compound & case & functional & remark & binding energy offset of the hafnium 4f7/2 photoemission peak from the substrate's own peak [eV] & initial-state Hf 4f7/2 chemical shift referenced to the substrate signal [eV] & ΔBE_final(Hf 4f7/2) vs. substrate peak [eV] \\
\hline
clean (001)-oriented monoclinic HfO₂ surface & surface Hf atom (bonded to 5 O, and to F of the adsorbate; 0.9 Å below the adsorbate-free surface's top heavy atom) beside intact adsorbed WF6, coverage 0.95 per nm² & r2SCAN ΔSCF on r2SCAN+rVV10 geometries & its lab check passed, but had no case like this; the surface is metastable, as it has a lower form; at best metastable, as a reacted form is lower; a bond of the surface opens; less sure for a transition metal in a compound & 0.12 & -0.05 & 0.17 \\